Computed values

crystal  symmetry  system  theory  calculated VBM–CBM gap [eV]  measured
Rh3PtNi2Al6  P4mm  -1.5% biaxial strain in the (001) plane  DFT-PBEsol  0.00  -
Ge2Si  P3m1  +3% biaxial strain in the (0001) plane  rev-vdW-DF2  0.00  -
beta-Y2Si2O7  C2/m  +3% uniaxial strain along [001]  HSE06@PBE  6.72  -
Sn3Ge3Si6N16  P1  -1.5% biaxial strain in the (010) plane  DFT-r2SCAN  3.22  -
Al4AsSb3  P-4m2  -  revPBE  0.94  -
lonsdaleite (carbon)  -  -  DFT (LDA)  3.02  C (diamond, Fd-3m): band gap 5.45 eV (undoped)
cubic LaAlO3  Pm-3m  +3% uniaxial strain along [001], other dimensions held  HSE06@PBE  4.70  unstrained LaAlO3 (amorphous): band gap 5.6 eV
W2MoS3Se3  -  sheet  GFN1-xTB (tight binding)  1.86  -